First-principles data

- C$_{6}$H$_{6}$BrFeNO$_{3}$S$_{2}$ [P2$_{1}$/c]: r²SCAN+rVV10 first-neighbor distance r(H–C) 1.09 Å, first-neighbor distance r(C–O) 1.14 Å, first-neighbor distance r(N–C) 1.32 Å, first-neighbor distance r(C–S) 1.71 Å, first-neighbor distance r(Fe–C) 1.76 Å, first-neighbor distance r(Fe–Br) 2.49 Å
- NaMoTeO$_{6}$ [P$\bar{3}$1c]: r2SCAN first-neighbor distance r(Te–O) 1.95 Å, first-neighbor distance r(Mo–O) 1.96 Å, first-neighbor distance r(Na–O) 2.52 Å
- Cs2Ca2US6 [#12]: r²SCAN+rVV10 first-neighbor distance r(U–S) 2.56 Å, first-neighbor distance r(Ca–S) 2.82 Å, first-neighbor distance r(Cs–S) 3.45 Å
- PdAu$_{4}$Bi$_{10}$ [R$\bar{3}$m]: r²SCAN+rVV10 first-neighbor distance r(Pd–Bi) 2.87 Å, first-neighbor distance r(Au–Bi) 2.99 Å
- NbRuGa [P$\bar{6}$2m]: r2SCAN first-neighbor distance r(Ru–Ga) 2.58 Å, first-neighbor distance r(Nb–Ru) 2.73 Å
- Sr$_{2}$MnUO$_{6}$ [P2$_{1}$/c]: r²SCAN+U first-neighbor distance r(U–O) 2.09 Å, first-neighbor distance r(Mn–O) 2.17 Å, first-neighbor distance r(Sr–O) 2.51 Å
- CrFePd$_{6}$ [P4/mmm]: r2SCAN first-neighbor distance r(Fe–Pd) 2.71 Å, NN Pd–Pd separation 2.71 Å, first-neighbor distance r(Cr–Pd) 2.75 Å
- K2LiUTe4 [P2/m]: r²SCAN+rVV10 first-neighbor distance r(U–Te) 2.92 Å, first-neighbor distance r(Li–Te) 3.02 Å, first-neighbor distance r(K–Te) 3.44 Å
- BaDyIO$_{6}$ [P312]: r2SCAN first-neighbor distance r(I–O) 1.89 Å, first-neighbor distance r(Dy–O) 2.26 Å, first-neighbor distance r(Ba–O) 2.72 Å
- GdNpRu2 [P4/mmm]: r2SCAN first-neighbor distance r(Np–Ru) 2.84 Å, first-neighbor distance r(Gd–Ru) 3.07 Å
- Mn$_{2}$CrGa [P4/mmm]: r2SCAN first-neighbor distance r(Mn–Cr) 2.65 Å, first-neighbor distance r(Mn–Ga) 2.68 Å
- CsRbMoSe4 [P21/m]: r²SCAN+rVV10 first-neighbor distance r(Mo–Se) 2.31 Å, first-neighbor distance r(Rb–Se) 3.40 Å, first-neighbor distance r(Cs–Se) 3.67 Å